First-principles data

Al2PSb (space group R3m), -3% biaxial strain in the (10-10) plane by DFT (PBEsol) -> lowest optical phonon at the zone centre (negative if imaginary) 56.38 cm⁻¹, mean lattice thermal conductivity at 300 K 25.80 W/(m K), lattice thermal conductivity across the c axis at 300 K 28.27 W/(m K), lattice thermal conductivity along the c axis at 300 K 20.88 W/(m K), mean lattice thermal conductivity at 300 K with a single isotope of each element 26.14 W/(m K)
D019 Fe3Ga, +1.6% biaxial strain in (10-10), no Poisson relaxation by DFT (PBEsol) -> magnetic moment 1.6 μB/atom